DFT results

We ran r²SCAN on C migration by the interstitial mechanism in TiN [Fm-3m] (rock-salt) and found that its barrier to long-range migration in three dimensions is 1.86 eV.

When Mg on the K site (Mg(K)) in benitoite-type KMgP₃O₉ is calculated with r2SCAN with HSE06 band edges, the number of unpaired electrons (q = +1) is 0.00, the number of unpaired electrons (q = 0) is 1 and the number of unpaired electrons (q = -1) is 0.00.